Simulation summary

## clean (-111) face of ZrO2 in the monoclinic phase, surface Zr atom (bonded to 6 O, and to O of the adsorbate; 1.2 Å below the adsorbate-free surface's top heavy atom) beside reacted H2O (split into OH (on Zr) and H (on O)), 0.75 nm⁻² coverage
PBEsol ΔSCF on r2SCAN+rVV10 geometries results
remark: its lab check passed, but had no case like this; its calibration, in a metal, may not carry over; other products may be lower; less sure for a transition metal in a compound
Zr 3d5/2 XPS binding energy referred to the vacuum level of the surface before adsorption and calibrated to a single measured peak: 186.27 eV